{"formula": "BiCuMgS₃", "sg": "P2₁/m", "xc": "r²SCAN", "remark": "has imaginary modes; without LO-TO splitting", "maximum zone-center phonon frequency (no LO-TO splitting) [1/cm]": 321}